Simulation summary

formula  symmetry  case  method  ionization energy [eV]
MgZn4Se4Te  Imm2, no. 44  (010) surface plane, 4.1 Å film  PBEsol  5.5